Calculations on S trapped at a vacancy of Al in Al3 Ti1 [I4/mmm, tetragonal] (symmetry-distinct Al site of lowest energy, 4 S–Ti and 8 S–Al contacts) with r2SCAN yield a closest S-Ti contact of 2.47 Å, a closest S-Al contact of 2.96 Å and a d(S–V_Al) with the vacancy at the nearest ideal Al site of 0.00 Å.

Calculations on the (11-21)[1-100] symmetric tilt grain boundary in hcp Ti (pulled along its normal at 0 K with the lateral lattice held, 36-site bicrystal 5.1 Å across at its narrowest with boundaries 13 Å apart, 520 eV cutoff, strain counted from the clean bicrystal's length, tension positive) with PBEsol (remark: a lower structure of the boundary may exist; the cell's two boundaries interact; not fully relaxed; a rearranged structure's, as it has already given way in part) yield a stress along the loading direction at 34.5% strain of 12.8 GPa and a stress along the loading direction at 36% strain of 13.1 GPa.

Calculations on an O atom (bonded to 2 Ga and 1 Zn; 3.95 Å from the defect) at an O vacancy (charge 0; the missing O was bonded to 2 In and 2 Zn; nearest metals In at 1.9 Å, In at 1.9 Å, Zn at 2.2 Å, Zn at 2.3 Å and Ga at 3.4 Å) in amorphous InGaZnO₄ generated with a cooling rate of 3 K/ps with HSE06 on r2SCAN geometries (remark: such values missed their lab check; a learned potential made the glass) yield a C_Q (e²qQ/h) of ¹⁷O of 5.15 MHz.

With r2SCAN+rVV10, we obtain for P42/nmc tetragonal HfO₂ containing 3.12% lanthanum and 3.12% phosphorus on the metal sites (stress-free, Hf₃₀LaPO₆₄ SQS supercell, one configuration) (remark: the tetragonal cell is distorted, and is tetragonal only on average) a mean atomic charge of La from Bader analysis of 2.15 e, a mean atomic charge of Hf from Bader analysis of 2.74 e, a mean atomic charge of P from Bader analysis of 3.87 e and a mean atomic charge of O from Bader analysis of -1.38 e.